DFT results

| crystal | space group | functional | energy of formation [eV per atom] |
|---|---|---|---|
| SrPbCl4 | P4/mmm | SevenNet-0 (machine-learned potential) | -1.91 |